Calculated properties

BaAgBi in P-6m2, neutral vacancy on the silver sublattice (VAg), 24 atoms per supercell, pure elements as reference | GGA-PBEsol | E_form 0.4 eV
WPt2Ni2 in C2/m, neutral H interstitial, 30-atom cell, from the pure elements | PET-OMat-S (machine-learned potential) | E_form 0.3 eV
Ir₃Zn in P-6m2, neutral vacancy on the zinc sublattice (VZn), supercell of 36 atoms, under iridium-rich conditions | r²SCAN | E_form 1.4 eV
MgCd₆ZnSe₈ in P-42m, neutral vacancy on the cadmium sublattice (VCd) (site 1 of 3), 32 atoms per supercell, pure elements as reference | r2SCAN+D4 | E_form 4.0 eV
Ta3Nb2W5 in P2/m, neutral Nb-on-W antisite (next to 2 Nb, 2 Ta and 4 W), 40-atom cell, from the pure elements | HSE (remark: doubtful: it includes the strain energy of another functional's geometry) | E_form 0.1 eV
Nb₂VSi₂ in P4/mbm, neutral vacancy on the niobium sublattice (v_Nb), 30 atoms per supercell, pure elements as reference | MACE-MPA-0 (machine-learned potential) | E_form 2.6 eV
MgZn₂S₂Se in Cm, neutral vacancy on the zinc sublattice (VZn) (next to 2 S and 2 Se), 36 atoms per supercell, pure elements as reference | r²SCAN | E_form 4.4 eV
Ba₂Ir₂BGe₂ in C2/m, neutral germanium antisite on the boron site (GeB), 28 atoms per supercell, pure elements as reference | MACE-MPA-0 (machine-learned potential) | E_form 0.3 eV
IrInO₄ in I4₁md, neutral iridium antisite on the indium site (IrIn), 24 atoms per supercell, pure elements as reference | TM (remark: doubtful: it includes the strain energy of another functional's geometry) | E_form 1.4 eV
Cd₃HgS₄ in P1, neutral vacancy on the sulfur sublattice (VS) (site 1 of 8), 32 atoms per supercell, pure elements as reference | HSE (remark: doubtful: it includes the strain energy of another functional's geometry) | E_form 2.0 eV
CaLa₂Cu₂Al₇ in C2/m, neutral copper antisite on the lanthanum site (CuLa), 36 atoms per supercell, pure elements as reference | HSE (remark: doubtful: it includes the strain energy of another functional's geometry) | E_form 2.1 eV
BaRh6Ge4 in P-6m2, neutral Ge interstitial, 33-atom cell, from the pure elements | r2SCAN+SOC (remark: doubtful: it includes the strain energy of another functional's geometry) | E_form 3.3 eV
Si3CGe2 in C2221, neutral Si vacancy (next to 1 C), 24-atom cell, from the pure elements | DFT-LDA (remark: doubtful: it includes the strain energy of another functional's geometry) | E_form 2.5 eV
Ga4Al3P3As4 in R3m, neutral As vacancy (site 3 of 4), 42-atom cell, from the pure elements | DFT-LDA (remark: doubtful: it includes the strain energy of another functional's geometry) | E_form 3.8 eV
SrGe₂ in R-3m, neutral vacancy on the germanium sublattice (VGe) (site 2 of 2), supercell of 24 atoms, under germanium-rich conditions | r²SCAN (remark: doubtful) | E_form 1.2 eV
Zr₅BN₄ in I4/m, neutral vacancy on the nitrogen sublattice (VN), 30 atoms per supercell, pure elements as reference | PET-MAD-S 1.6 (machine-learned potential) | E_form 3.5 eV